Simulation summary

Pd5InAs (P4/mmm) by r²SCAN => phonon-limited resistivity at 300 K 13.0 μΩ cm
lithium dysprosium oxide (LiDyO₂) (Pnma, no. 62) by r²SCAN => vibrational free energy (50 K) 63 meV/atom, vibrational free energy (100 K) 61 meV/atom, vibrational free energy (200 K) 52 meV/atom, vibrational free energy (298 K) 35 meV/atom, vibrational free energy (600 K) -53 meV/atom, vibrational free energy (1000 K) -225 meV/atom